[PBEsol] Ga2AgGe (space group P4/mmm), same cell size and shape as MgGa2Ge: density of states N(E) averaged over approximately E_F ± 0.2 eV = 0.361 states/eV per atom, intraband plasma frequency ω_p (isotropic average) = 9.154 eV, basal-plane Drude plasma energy ħω_p = 9.018 eV, free-carrier plasma energy in the c direction = 9.422 eV, ρ × λ (directional average) = 8.078 10⁻¹⁶ Ω m², basal-plane ρλ = 8.359 10⁻¹⁶ Ω m²